Task: estimate the optB88-vdW//rev-vdW-DF2 result for the reaction Rh(EtCp)(CO)2(g) + 41/2 O3(g) → Rh(s) + 9 CO2(g) + 41/2 O2(g) + 9/2 H2O(g) (remark: this method missed its lab check, putting depositions too far uphill).
Answer: electronic energy of reaction -71.05 eV, Gibbs reaction energy at 200 °C, all gases at 1 bar each -79.09 eV, Gibbs reaction energy at 300 °C, all gases at 1 bar each -80.84 eV and Gibbs reaction energy at 400 °C, all gases at 1 bar each -82.55 eV

Task: estimate the r2SCAN result for a Zn atom (bonded to 4 O; to 3 O without the defect; 3.78 Å from the defect) at an O vacancy (charge +2; the missing O was bonded to 2 In and 2 Zn; nearest metals Zn at 2.2 Å, In at 2.3 Å, In at 2.4 Å, Zn at 2.5 Å and Zn at 3.4 Å) in amorphous InGaZnO4 (remark: such values missed their lab check; a learned potential made the glass).
Answer: zinc-67 quadrupolar coupling C_Q 23.1 MHz and η_Q 0.39

Q: What does transition-state theory on rev-vdW-DF2//r2SCAN+rVV10 give for the reaction phenol → OPh* + H* (by O-H scission) on clean ruthenium (0001) surface (10 Pa gas pressure, 1.01 nm² cell) (remark: this method missed its lab check on sticking probabilities)?
A: The log10 of net reaction events per site per second at 150 °C, disregarding competing reactions is 4.4, the log10 of net reaction events per site per second at 250 °C, disregarding competing reactions is 4.4, the log10 of net reaction events per site per second at 350 °C, disregarding competing reactions is 4.3 and the log10 of net reaction events per site per second at 450 °C, disregarding competing reactions is 4.3.

Task: estimate the LDA result for calcium-doped tetragonal Hf0.5Zr0.5O2 (space group P42/nmc) with Ca on 3.12% of its cation sites and compensating vacancies on 1.56% of its O sites (unstressed, disorder represented by a single Zr16Hf15CaO63 quasirandom cell) (remark: the same calculation in r2SCAN+rVV10 missed its lab check).
Answer: mean static relative permittivity at constant strain 44.1, smallest principal component of the clamped static dielectric tensor 20.8, middle principal static relative permittivity at fixed strain 51.1 and highest principal static k value at fixed strain 60.3

Task: estimate the r2SCAN+rVV10 result for Zr(MeCp)2Me(OMe) adsorbed on hydroxylated α-Al2O3(0001), with 15.3 bridging OH per nm² (molecular adsorption, coverage 0.73 nm⁻²).
Answer: minimum H-bond length, surface O-H···O (H···acceptor distance) 2.12 Å, maximum change in Zr–O bond length upon adsorption 0.048 Å, maximum change in Zr–C bond length upon adsorption 0.045 Å and maximum change in C–O bond length upon adsorption 0.018 Å

Q: What does LAK on r2SCAN geometries give for an O atom (bonded to 1 In and 3 Zn; 3.73 Å from the defect) at an O vacancy (charge 0; the missing O was bonded to 1 In and 3 Zn; nearest metals In at 1.6 Å, Zn at 1.8 Å, Zn at 2.3 Å, Zn at 2.4 Å and Ga at 3.6 Å) in a-InGaZnO (In:Ga:Zn = 1:1:2) (remark: such values missed their lab check; a learned potential made the glass)?
A: The ¹⁷O quadrupole coupling constant (C_Q) is 2.91 MHz.

Q: What does LAK + Landauer transport give for NiAl (CsCl structure) Σ3 (111)[1-10] STGB containing Al substituted for Ni (with 1.76 solute atoms per square nanometre) (remark: the same calculation in r2SCAN missed its lab check on pure metals' clean boundaries; may not be converged)?
A: The ΔRA relative to the clean boundary is 0.065 fΩ m², the specific resistance is 0.783 fΩ m², the average electron reflection coefficient is 45.8 % and the area-normalised Landauer conductance, G/A is 0.5851 ×10¹⁵ S/m².

Q: What does ωB97M-V/SMD//B3LYP-D4 give for the aqueous reaction CH3C(O)OOH + SiH(SiH3)3 → CH3COOH + Si(OH)(SiH3)3 (undissociated molecules at 1 mol/L in pure water, no explicit solvent) (remark: checked against only a few measurements)?
A: The ΔG at 25 °C is -395.1 kJ/mol and the electronic reaction energy ΔE is -402.5 kJ/mol.